Simulation summary

With DFT (r2SCAN), we obtain for a silicon dangling bond back-bonded to one oxygen and two germanium atoms near the interface of HfO2/SiO2 on Si0.75Ge0.25(001) biaxially strained to match silicon (0.4 Å into the Si0.75Ge0.25 from interface 4, the lower (001) face of Si0.75Ge0.25 against SiO2, total charge +1, reaction: Si-H + H on an anion → bare Si + H2) (remark: one path at one site in one model; the same calculation in HSE06 missed its lab check) a saddle-point energy referenced to the lone neutral dangling bond, a free H2 molecule and a hole at the Si0.75Ge0.25 VBM of 0.69 eV and a ΔE of the final state (reference: dangling bond alone at q = 0, free H2, one hole at the Si0.75Ge0.25 VBM) of 0.08 eV.